DFT results

[r2SCAN+rVV10] otherwise pristine InP(001)-2×4 in the mixed-dimer model, reaction C(CH3)3* → H* + CH2C(CH3)2(g) (β-hydride elimination; the group's β H atom goes to a surface P atom that is bonded to its site) at the two atoms of one dimer (In-C(CH3)3 and bare P), 2.77 nm² simulation cell: transition-state interatomic distance of the H–P bond made in the reaction = 1.55 angstrom, R(C-H) in the transition-state geometry, bond broken = 1.62 angstrom, transition-state interatomic distance of the In–C bond broken in the reaction, smaller of two values = 2.38 angstrom, TS bond length of the longer of the two In–C bonds that are cleaved = 3.09 angstrom, lower bound on the imaginary frequency of the transition state = 821 cm^-1